## O_i in amorphous InGaZnO4 generated with a cooling rate of 3 K/ps, at a site where it rests at charge 0 as a peroxide ion, with O bonded to In at 2.19 Å, In at 2.22 Å, Zn at 2.26 Å, and O bonded to Ga at 2.10 Å, Zn at 2.11 Å
HSE06 results
remark: a learned potential made the glass; not checked against measurements, and a related check on crystals missed; a single hole may be bound too weakly; one site in one model
correlation energy U including structural relaxation: -0.58 eV